RPBE//rev-vdW-DF2 run on CH2CCHC(CH2)O adsorbed on Ni/Si-terminated NiSi(010) (axes b < a < c) (remark: the same calculation in rev-vdW-DF2 missed its lab check) finished: formation energy (against CH4(g), H2O(g) and H2(g)) = 6.10 eV
optB88-vdW//rev-vdW-DF2 run on CH3CH2CH2CH adsorbed on Si-terminated hexagonal MoSi2(10-11) (remark: the same calculation in rev-vdW-DF2 missed its lab check) finished: formation energy (against CH4(g) and H2(g)) = 2.07 eV